Computed values

[DFT-r2SCAN] LaAg8In3 [P3m1, #156]: average Bader charge of La = 1.50 e, average Bader charge of Ag = -0.25 e, average Bader charge of In = 0.16 e
[DFT-r2SCAN] Pd5Au [C2/m, #12]: average Bader charge of Pd = 0.03 e, average Bader charge of Au = -0.16 e
[DFT-r2SCAN] CaYRhGe2 [C2/m, #12]: average Bader charge of Ca = 1.35 e, average Bader charge of Y = 1.67 e, average Bader charge of Rh = -1.05 e, average Bader charge of Ge = -0.98 e
[DFT-r2SCAN] Sc4Pt5In [P4/mmm, #123]: average Bader charge of Sc = 1.69 e, average Bader charge of Pt = -1.51 e, average Bader charge of In = 0.76 e
[DFT-r2SCAN] LaFeGe3 [I4mm, #107]: average Bader charge of La = 1.52 e, average Bader charge of Fe = -0.14 e, average Bader charge of Ge = -0.46 e
[DFT-r2SCAN] Y2UAs3 [I4/mmm, #139]: average Bader charge of Y = 1.81 e, average Bader charge of U = 1.66 e, average Bader charge of As = -1.76 e
[DFT-r2SCAN] EuBe3O4 [P-62c, #190]: average Bader charge of Eu = 1.60 e, average Bader charge of Be = 1.75 e, average Bader charge of O = -1.71 e
[DFT-r2SCAN] Ti3Co2Sn3 [P-62m]: average Bader charge of Ti = 1.25 e, average Bader charge of Co = -0.99 e, average Bader charge of Sn = -0.59 e